First-principles data

Q: What does r²SCAN+U give for Ti$_{11}$Ca$_{12}$H$_2$O$_{33}$ (space group P1)?
A: The calculated least direct gap is 2.55 eV.

Task: estimate the DFT-HSE06 result for Ba$_7$Hf$_4$O$_{17}$ (space group C2/c).
Answer: calculated least direct gap 5.16 eV

Q: What does DFT-HSE06 give for Sn$_2$O$_3$ (space group R-3)?
A: The calculated least direct gap is 3.54 eV and the density is 5.03 g/cm³.

Task: estimate the DFT-HSE06 result for MgBi$_2$O$_4$ (space group P2$_1$/c).
Answer: calculated least direct gap 3.66 eV

Task: estimate the DFT-HSE06 result for BaSrF4 (space group P4/mmm).
Answer: calculated least direct gap 8.75 eV

Q: What does DFT-HSE06 give for ZrIn$_2$CdS$_6$ (space group I4$_1$/amd)?
A: The calculated least direct gap is 1.77 eV.

Q: What does DFT-HSE06 give for Mg$_2$CaAsP (space group Pnma)?
A: The calculated least direct gap is 2.28 eV.

Q: What does HSEsol give for Ga$_5$Li$_3$N$_6$ (space group Cm)?
A: The calculated least direct gap is 2.90 eV, the calculated band gap with spin-orbit coupling is 2.90 eV, the density is 5.26 g/cm³ and the energy above competing phases is 68 meV/atom.

Task: estimate the r²SCAN+rVV10 result for BiSbP$_2$O$_8$ (space group Pm).
Answer: calculated least direct gap 4.67 eV

Q: What does DFT-HSE06 give for Ba2WO3F4 (space group Cc)?
A: The calculated least direct gap is 5.34 eV.

Q: What does DFT-HSE06 give for In$_2$C$_3$N$_6$ (space group R-3c)?
A: The calculated least direct gap is 3.38 eV, the calculated band gap with spin-orbit coupling is 3.38 eV, the density is 3.73 g/cm³ and the energy above competing phases is 77 meV/atom.

Task: estimate the DFT-HSE06 result for GaGeTe (space group R-3m).
Answer: calculated least direct gap 0.89 eV and calculated band gap with spin-orbit coupling 0.80 eV

Q: What does DFT-HSE06 give for HfSi$_2$N$_4$ (space group P-3m1)?
A: The calculated least direct gap is 2.69 eV and the calculated band gap with spin-orbit coupling is 2.08 eV.

Q: What does DFT-HSE06 give for Ge5As2Te8 (space group P-3m1)?
A: The calculated least direct gap is 0.36 eV and the calculated band gap with spin-orbit coupling is 0.12 eV.

Task: estimate the DFT-HSE06 result for VNbTi$_3$O$_{11}$ (space group P2$_1$/m).
Answer: calculated least direct gap 3.00 eV and calculated band gap with spin-orbit coupling 2.30 eV

Task: estimate the DFT-HSE06 result for LiCuO2 (space group R-3m).
Answer: calculated least direct gap 2.73 eV

Q: What does DFT-HSE06 give for SnCdCu$_2$Te$_3$Se (space group Cm)?
A: The calculated least direct gap is 0.65 eV.

Q: What does DFT-HSE06 give for MgInF5 (space group C2/c)?
A: The calculated least direct gap is 7.07 eV.

Task: estimate the DFT-HSE06 result for In$_2$NaKS$_4$ (space group R-3m).
Answer: calculated least direct gap 3.04 eV and calculated band gap with spin-orbit coupling 2.95 eV

Task: estimate the r²SCAN+U result for Mo$_3$GaZn$_2$O$_8$ (space group P4$_3$2$_1$2).
Answer: calculated least direct gap 2.29 eV

Task: estimate the DFT-HSE06 result for SnIn$_2$ZnN$_4$ (space group Pmn2$_1$).
Answer: calculated least direct gap 0.99 eV and calculated band gap with spin-orbit coupling 0.99 eV

Task: estimate the DFT-HSE06 result for SrBaI$_4$ (space group P2/m).
Answer: calculated least direct gap 4.43 eV and calculated band gap with spin-orbit coupling 4.15 eV

Task: estimate the DFT-HSE06 result for SmTe2I (space group Cmcm) (remark: 4f levels left out).
Answer: calculated least direct gap 1.03 eV

Q: What does DFT-HSE06 give for GaSr$_3$N$_3$ (space group P2$_1$/c)?
A: The calculated least direct gap is 2.85 eV and the calculated band gap with spin-orbit coupling is 2.75 eV.